DFT results

vdW-DF3-opt1 run on TaPd3 (space group Fmmm) finished: DOS within ~0.4 eV of E_F = 0.401 states/eV per atom
DFT-PBEsol run on CsRbK2ZnSb2 (space group R3m) finished: V/N = 45.5 Å3/atom